DFT results

Within hybrid DFT (HSE06), glassy Ge26Se74 (remark: a learned potential made the glass) is found to have a calculated E_g (without band tails) of 2.37 eV.

Within hybrid DFT (HSE06), glassy Ge0.2Si0.1Te0.7 (remark: a learned potential made the glass) is found to have a calculated E_g (without band tails) of 1.39 eV.

Within hybrid DFT (HSE06), glassy As27Sb18Se7.6Si13Te34.4 (remark: a learned potential made the glass) is found to have a calculated E_g (without band tails) of 1.53 eV.

glassy Ge27Sb22Se51 was studied in hybrid DFT (HSE06) (remark: a learned potential made the glass), where its calculated E_g (without band tails) equals 1.74 eV.

Within r2SCAN+D3, glassy Ge22S35.1Se42.9 (remark: a learned potential made the glass) is found to have a calculated E_g (without band tails) of 2.04 eV.

glassy As27Ge6Sb10Se10.3Te46.7 was studied in hybrid DFT (HSE06) (remark: a learned potential made the glass), where its calculated E_g (without band tails) equals 1.37 eV.

Within hybrid DFT (HSE06), glassy Ge25Sb25Se24Te26 (remark: a learned potential made the glass) is found to have a calculated E_g (without band tails) of 1.37 eV.

Within hybrid DFT (HSE06), glassy Ge18S82 (remark: a learned potential made the glass) is found to have a calculated E_g (without band tails) of 3.22 eV.